DFT results

| compound | symmetry | system | theory | remark | result |
|---|---|---|---|---|---|
| gas-phase formation of WO(SiH₃)F₃ and SiH₃F from WOF₄ and Si₂H₆ by silylation | - | - | PBE0-D3(BJ)//ωB97X-D3(BJ) | not checked against measurements | ΔH of reaction at 298 K 8.5 kJ mol⁻¹ |
| a-Si₃N₄ with 4.3 NH₂/nm² and 4.3 NH/nm² | - | reaction [C2H3O2]* + Ru(EtCp)(dmpd) → dmpd* + [C2H3O2]Ru(EtCp) (Ru(EtCp)(dmpd) = (2,4-dimethylpentadienyl)(ethylcyclopentadienyl)ruthenium) at a full inhibitor layer of acetic acid (bound by AcOH + NH2* → C2H3O2* + NH3; 4.3 per nm²), A = 1.16 nm² per cell | rev-vdW-DF2//r2SCAN+rVV10 | not checked against measurements; from a constrained structure, not a true saddle; its edge-sharing tetrahedra may be unusually reactive; one patch of a glass that a learned potential made; the slab has a lower form | energy of the transition state with respect to the separated reactants 4.86 eV; transition-state energy relative to the adsorbed state 5.70 eV |
| wurtzite GaN | #186 | Si at the Ga position adjacent to a Ga vacancy defect, charge 0, spin 1, about C1 symmetry, nucleus: Si with 4 N at 1.70 to 1.80 Å, part of the defect, 5.15 Å from the atom with the most spin | PBEsol on HSE06 geometries | the ground state is unsure | atomic spin population (Voronoi partitioning) 0.001 electrons |
| a-InGaZnO₄ (cooling rate 3 K/ps) | - | Ga atom (neighbours O at 1.90, 1.91, 1.94, 1.97 and 1.99 Å; nearest metal Ga at 2.81 Å), pristine structure from quench run 8 | r2SCAN meta-GGA | not checked against measurements; a learned potential made the glass | initial-state Ga 1s core-level binding energy shift relative to the Ga average in the defect-free film -0.11 eV |
| 4H-SiC | #186 | Fe at an interstitial site, 4H polytype, charge 0, spin 1, about C3v symmetry, nucleus: Si with 4 C at 1.87 to 1.94 Å and 1 Fe at 2.33 Å, 2.33 Å from the atom with the most spin, mean of 3 alike | HSE06 hybrid DFT | the isotropic part lacks core polarization | isotropic hyperfine interaction with the ²⁹Si nucleus -0.74 MHz; ²⁹Si dipolar hyperfine coupling T (A∥ = a_iso + 2T) -1.47 MHz |
| gaseous GaH3(AsH3)⁺ | - | doublet, cation of: (arsine)trihydridogallium | ωB97X-D3(BJ) | - | shortest center-to-ligand Ga-H distance 1.527 Å; longest Ga(center)–H(ligand) distance 1.653 Å; Ga–As separation 2.483 Å; smallest arsenic–gallium–hydrogen angle 104 degrees; ∠(As–Ga–H)_max 115 degrees; smallest hydrogen–gallium–hydrogen angle 56 degrees |
| initially clean Al(110) after adsorption of 1.1 F atoms per nm² | - | removal of one surface atom as AlF(g), surface area of 0.90 nm² per cell | RPBE//r2SCAN+rVV10 | not checked against measurements; an upper bound | minimum removal energy over the sites sampled, any ligands coming from the surface 1.64 eV |
| quartz (SiO₂) | #154 | vanadium at the Si position, charge -1, spin 1, about C2 symmetry, nucleus: O with 2 Si at 1.60 to 1.63 Å, 4.1 Å from the atom with the most spin, mean of 2 alike | HSE06 hybrid DFT | - | ¹⁷O Fermi contact term -0.55 MHz; electron–nuclear dipolar coupling constant T for ¹⁷O (A∥ = A_iso + 2T) -0.19 MHz; ¹⁷O CQ -5.13 MHz; electric field gradient asymmetry parameter 0.31; atomic spin population (Voronoi partitioning) 0.001 electrons |
| reaction Co(CO)3(NO)(g) + 2 SiH3N(CH3)2(g) → CoSi2(s) + 2 CH3NCH2(g) + 3 CO(g) + 4 H2(g) + NO(g) | - | - | optB88-vdW//rev-vdW-DF2 | this method missed its lab check, putting depositions too far uphill | electronic energy change of the reaction, ΔE 5.23 eV; Gibbs reaction energy at 200 °C, all gases at 1 bar each 0.32 eV; Gibbs reaction energy at 300 °C, all gases at 1 bar each -0.56 eV; Gibbs reaction energy at 400 °C, all gases at 1 bar each -1.45 eV |
| freestanding (111)-oriented monoclinic HfO₂ (P21/c) thin film with a thickness of 2 cation layers | - | 4 O replaced by 2 F apiece on each surface per 49 Å² cell | r2SCAN+rVV10 | not checked against measurements; it may have no barrier to the lower form; only metastable | average cation Bader charge in cation layer 1 from the surface (averaged over both surfaces) 2.73 e |
| SiO2 on the polar faces of 4H-SiC | - | Si atom (bonded to 3 O at 1.62 to 1.69 Å and 1 C at 1.85 Å; 2.6 Å from the defect's centre; 0.9 Å into the amorphous SiO2 from the interface at the C face (000-1) of 4H-SiC) at an O vacancy (charge +2; 1.7 Å into the amorphous SiO2 from the interface at the C face (000-1) of 4H-SiC) in a stack | r2SCAN ΔSCF on HSE06 geometries | atoms' shifts narrowly missed their lab check; one small model of the interface; the frozen core made Si's shifts 12% too large in test molecules | Si 2p core-level shift relative to the same atom in the defect-free structure 0.58 eV |
| bare Ru(0001) versus β-Si3N4(0001) with 6.0 OH and 6.0 NH per nm² | - | initial uptake of bis(ethylcyclopentadienyl)ruthenium after the inhibitor acetic acid (100 Pa; a full layer wherever it stays), precursor at 10 Pa | transition-state theory on optB88-vdW//r2SCAN+rVV10 (no better than guessing on published processes) | r2SCAN+rVV10 missed its lab check on sticking probabilities; first steps on ideal surfaces, not a film's selectivity; the slab has a lower form; this approach missed its lab check on selectivity; uptake on Ru(0001) is rough | log10 of the uptake rate on Ru(0001) over that on hydroxylated Si₃N₄ at 150 °C -23.1; log10 of the uptake rate on Ru(0001) over that on hydroxylated Si₃N₄ at 250 °C -20.0; log10 of the uptake rate on Ru(0001) over that on hydroxylated Si₃N₄ at 350 °C -17.8 |
| amorphous In-Ga-Zn oxide (In:Ga:Zn = 1:2:1) | - | O atom (bonded to 2 In and 1 Ga; 2.71 Å from the defect) at an O vacancy holding one H (charge -1; as H on metal; the missing O was bonded to 1 In, 1 Ga and 1 Zn; nearest metals In at 2.0 Å, Zn at 2.1 Å, Ga at 2.6 Å, Ga at 3.2 Å and Zn at 3.5 Å) | LAK on r2SCAN geometries | such values missed their lab check; a learned potential made the glass; metals trap two of the electrons, and in HSE06 such forms are almost never as stable as charge +1; includes a lasting rearrangement of the glass | nuclear quadrupole coupling constant C_Q of ¹⁷O 4.77 MHz |
| the gas-phase reaction Mo(cyclo[CH2CHCHCHCHCHCH])(CO)2 + SiF(OH)(OSiH3)2 → MoH(cyclo[CH2CHCHCHCHCHCH])(OSiF(OSiH3)2)(CO)2 | - | second reactant: a molecular model of a silanol beside a fluoride; surface modeled: silica | transition-state theory with Eckart tunneling on r2SCAN-D4//ωB97X-D3(BJ) | not checked against measurements; overstated, as the saddle lies below the reactants | log10 k at 100 °C (high-pressure limit, k in cm³ molecule⁻¹ s⁻¹) -13.5; log10 k at 200 °C (high-pressure limit, k in cm³ molecule⁻¹ s⁻¹) -14.4; log10 k at 300 °C (high-pressure limit, k in cm³ molecule⁻¹ s⁻¹) -14.9; log10 k at 400 °C (high-pressure limit, k in cm³ molecule⁻¹ s⁻¹) -15.3 |
| oxidation of the Ge-H bond in the SiGe cluster model Ge(GeH₃)₂(SiH₃)-H by aqueous peracetic acid | - | extra explicit H2O: 3, etchant: 1 mol/L, mechanism: one-step oxidation | r2SCAN-D4/SMD//B3LYP-D4 | this method missed its lab check | ΔGRC relative to isolated reactants (T = 25 °C) 24.7 kJ mol⁻¹; Gibbs energy at 25 °C of the activated complex (forming Ge···O and H···O, breaking Ge···H and O···O) minus that of the isolated reactants 60.9 kJ mol⁻¹; Gibbs free energy of the product complex relative to the separated reactants at 25 °C -326.0 kJ mol⁻¹ |
| CoCl₂(s) | R-3m | etch reaction CoCl2(s) + HI(g) → CoClI(g) + HCl(g) | RPBE//r2SCAN+rVV10 | only r2SCAN+rVV10 has a lab check's verdict | energy of the overall reaction per atom removed 0.56 eV |
| O vacancy with 2 added F near the a-SiO₂/a-InGaZnO₄ interface (model 2) | - | 0.4 Å deep in a-SiO₂, measured from interface 1 | r2SCAN meta-GGA | one site in one model; includes a wider rearrangement of the stack; not checked against measurements | Eb relative to 2 free F atoms (positive if bound), at fixed charge q = 0 9.91 eV; total binding energy with respect to 2 isolated F atoms (positive = stable), Fermi level at the a-InGaZnO₄ valence band edge 8.43 eV; energy required to remove 2 F as free atoms, with EF at the mid-gap of amorphous InGaZnO₄ 9.91 eV; total binding energy with respect to 2 isolated F atoms (positive = stable), Fermi level at the a-InGaZnO₄ conduction band edge 9.91 eV |
| orthorhombic Pca2_1 Hf₀.₅Zr₀.₅O₂ with La and Si on 6.25% and 3.12% of the cation sites and compensating V_O on 1.56% of the O sites | - | no applied stress, one SQS realization with cell contents Zr₁₅Hf₁₄La₂SiO₆₃ | DFT (PBEsol) | not checked against measurements | B_VRH 191 GPa; Hill-averaged shear modulus 87 GPa |
| an adlayer of atomic I on Si-terminated IrSi(011) (axes b < a < c) | - | 1.57 nm² cell | optB88-vdW//rev-vdW-DF2 | not checked against measurements | ΔEf per adsorbate at 0.6 nm^-2 vs. I2(g), mean -1.46 eV; ΔEf per adsorbate at 2.5 nm^-2 vs. I2(g), mean -1.46 eV; ΔEf per adsorbate at 3.8 nm^-2 vs. I2(g), mean -1.46 eV; ΔEf per adsorbate at 5.1 nm^-2 vs. I2(g), mean -1.47 eV; ΔEf per adsorbate at 6.4 nm^-2 vs. I2(g), mean -1.36 eV; ΔEf per adsorbate at 7.6 nm^-2 vs. I2(g), mean -1.30 eV |
| pair of neutral Sc and Fe atoms in vacuum | - | in the lowest electronic state located | scalar-relativistic r2SCAN | - | energy of the HOMO with the atoms 1.8 Å apart -3.62 eV |
| pair of neutral Rb and Cs atoms in vacuum | - | zero of energy at infinitely separated atoms, lowest electronic state obtained | scalar-relativistic PBE0 | not checked against measurements | interaction energy ΔE_int at 0.35 Å 7983.7 eV; interaction energy ΔE_int at 0.4 Å 5474.8 eV; interaction energy ΔE_int at 0.45 Å 3900.5 eV; interaction energy ΔE_int at 0.5 Å 2888.7 eV; interaction energy ΔE_int at 0.6 Å 1688.9 eV; interaction energy ΔE_int at 0.7 Å 1008.9 eV |
| gas-phase reaction SiH₂Cl₂ + N₂H₄ → SiHCl₂NHNH₂ + H₂ | - | - | transition-state theory with Eckart tunneling on ωB97M-V//ωB97X-D3(BJ) | this method missed its lab check on rates | log10 of the fraction of collisions leading to reaction at 100 °C (high-pressure limit) -22.4; log10 of the fraction of collisions leading to reaction at 200 °C (high-pressure limit) -18.9; log10 of the fraction of collisions leading to reaction at 300 °C (high-pressure limit) -16.5; log10 of the fraction of collisions leading to reaction at 400 °C (high-pressure limit) -14.8 |
| Ru(0001) with one hcp-bound O atom per four top-layer Ru atoms (2×2 periodicity) | - | Cl atom (bonded to In, and to Ru of the surface; one of 2 alike) of intact adsorbed InCl3, adsorbed at a surface density of 0.99 × 10¹⁴ per cm² | r2SCAN on r2SCAN+rVV10 geometries | partly dissociated, with a bond stretched by over 18%; at best metastable, as a reacted form is lower | ground-state q_Bader(Cl) -0.52 e; net Bader charge of the core-ionized chlorine atom, core-hole charge included 0.00 e; extra electrons in the adsorbate's Bader volumes with the core hole relative to the ground state (overestimate of charge transfer) 0.60 |
| H₃O⁺-promoted acid hydrolysis of the B–O bond of the B(OH)F–OSi(OH)₃ cluster in water (model of borosilicate glass) | - | associative pathway, 3 additional explicit waters, etchant concentration 1 mol/L | ωB97M-V/C-PCM//B3LYP-D4 | this method missed its lab check; probably too high, as the hydronium must stay beside the bond | Gibbs free energy of the product complex relative to the separated reactants at 25 °C 43.5 kJ mol⁻¹ |